DFT results

r2SCAN predicts that orthorhombic CrMo2N3 (No. 36) (biaxial ε∥ = -1.2%, (001) plane) has a volume of 9.2 Å³ per atom.
revTPSS gives SnSi9 (I-4m2) (on the lattice of GeSi9) (remark: doubtful: the gap is so narrow that the bands may be crossed or inverted) a computed band gap of 0.09 eV.
r2SCAN gives Fe3PdPtNi (P4mm) (remark: not the ground state) a computed band gap of 0.00 eV.
PBEsol predicts that monoclinic FeCl2 (ferrous chloride) (No. 12) (uniaxial strain ∥ [010]: +0.5%) (remark: not the ground state; doubtful) has a density of states within about 0.4 eV of the Fermi level of 0.958 states/eV per atom.